DFT results

We ran rev-vdW-DF2//r2SCAN+rVV10 on the removal of one surface atom as SiBr3(g) on Br-covered Si(100) at 10.2 Br atoms/nm², starting from the clean p(2×2) buckled-dimer surface (1.18 nm² supercell) (remark: not checked against measurements; a rebuilt layer, which a real surface needn't reach; an upper bound) and found that its removal energy (at the easiest site found, with any ligands taken from the surface) is 2.37 eV.